[PBE] BiSbAs2O10 (P-1), point defect V_O^0 (site 3 of 5), pure-element reservoirs, 28-atom supercell: formation energy = 0.4 eV
[PBEsol] KRb2Au3Sb2 (R-3m), point defect V_Rb^0, pure-element reservoirs, 32-atom supercell (remark: doubtful): formation energy = 1.6 eV
[PBEsol] InGa2AlO6 (R3), point defect V_Ga^0 (site 1 of 2), pure-element reservoirs, 40-atom supercell: formation energy = 9.0 eV
[PET-OMat-S (machine-learned potential)] Co3NiSi8 (Cmmm), point defect Co_i^0, pure-element reservoirs, 24-atom supercell: formation energy = -0.5 eV
[PBEsol] YNbO4 (P2_1), point defect V_O^0 (site 1 of 4), pure-element reservoirs, 24-atom supercell: formation energy = 5.5 eV
[PBE+D3] Na3Ag2Cl5 (Immm), neutral Na interstitial, 30-atom cell, from the pure elements (remark: doubtful: it includes the strain energy of another functional's geometry): formation energy = 0.3 eV
[optB88-vdW] NbW3Te8 (Pm), point defect V_Te^0 (site 3 of 8), pure-element reservoirs, 24-atom supercell (remark: doubtful: it includes the strain energy of another functional's geometry): formation energy = 2.4 eV
[PBEsol] In3Ga5Sb8 (Pm), point defect V_Sb^0 (site 6 of 8), pure-element reservoirs, 32-atom supercell (remark: doubtful: it includes the strain energy of another functional's geometry): formation energy = 2.4 eV
[PW91] Mg8SiGe3 (Pm-3m), point defect Si_Ge^0, pure-element reservoirs, 24-atom supercell (remark: doubtful: it includes the strain energy of another functional's geometry): formation energy = 0.4 eV
[PBE] InAs (P3m1), point defect Li_i^0, pure-element reservoirs, 36-atom supercell (remark: doubtful): formation energy = -0.3 eV
[LDA] CuCrSe2 (R3m), point defect V_Se^0 (6-fold site), pure-element reservoirs, 28-atom supercell: formation energy = 2.0 eV
[PBE] SnSi2Ge3 (P3m1), neutral Ge vacancy (next to 4 Si), 24-atom cell, from the pure elements: formation energy = 2.3 eV
[rSCAN] In2PSb (P3m1), point defect V_Sb^0 (site 2 of 2), pure-element reservoirs, 32-atom supercell (remark: doubtful: it includes the strain energy of another functional's geometry): formation energy = 2.0 eV
[PET-OMat-S (machine-learned potential)] Hf2Nb2C2PN (I4/mmm), point defect N_P^0, pure-element reservoirs, 32-atom supercell: formation energy = -2.1 eV
[revTPSS] InAl3AsPSb2 (Pmm2), point defect In_P^0, pure-element reservoirs, 32-atom supercell (remark: doubtful: it includes the strain energy of another functional's geometry): formation energy = 2.5 eV
[PBE+D3] Cd3SiO5 (P4/nmm), point defect V_Cd^0 (5-fold site), pure-element reservoirs, 36-atom supercell (remark: doubtful: it includes the strain energy of another functional's geometry): formation energy = 5.3 eV
[PET-OMat-S (machine-learned potential)] InGa2Sb3 (Cm), point defect Ga_Sb^0 (next to 2 Ga and 2 In), pure-element reservoirs, 30-atom supercell: formation energy = 0.9 eV
[LDA] Zn2SeTe (R3m), point defect Te_Se^0, +0.5% equibiaxial strain in (0001) ∥ cubic {111}, supercell size: 28 atoms, pure elemental reservoirs: formation energy = 0.4 eV
[rVV10] PdSeS (P2_1/c), point defect H_i^0, pure-element reservoirs, 24-atom supercell: formation energy = 0.6 eV
[PBE+D3(BJ)] AlB2N3 (Cmc2_1), point defect N_i^0, pure-element reservoirs, 48-atom supercell (remark: doubtful: it includes the strain energy of another functional's geometry): formation energy = 3.9 eV
[SevenNet-l3i5 (machine-learned potential)] α-BiAsO4, point defect V_O^0 (site 3 of 4), pure-element reservoirs, 24-atom supercell: formation energy = 1.4 eV
[PBEsol] antifluorite Li2O, point defect V_Li^0, Li-rich case, periodic cell with 48 atoms: formation energy = 3.6 eV
[r2SCAN+D4] CdZn2O3 (Cmc2_1), point defect V_Cd^0, pure-element reservoirs, 24-atom supercell (remark: doubtful: it includes the strain energy of another functional's geometry): formation energy = 5.2 eV
[optB88-vdW] TaNb5N6 (Pmm2), point defect V_N^0 (site 3 of 4), pure-element reservoirs, 24-atom supercell (remark: doubtful: it includes the strain energy of another functional's geometry): formation energy = 5.3 eV